Q: What does DD-PBE0 on HSE06 geometries give for a Tl_Si center in diamond cubic silicon (charge 0, spin 1/2, about C3v symmetry, nucleus: Si with 4 Si at 2.35 to 2.36 Å, 7.89 Å from the atom with the most spin, mean of 3 alike) (remark: probably depends on the cell's size; the isotropic part lacks core polarization)?
A: The ²⁹Si isotropic hyperfine coupling constant is -1.64 MHz and the axial component b of the ²⁹Si hyperfine tensor (A∥ = a + 2b) is -1.55 MHz.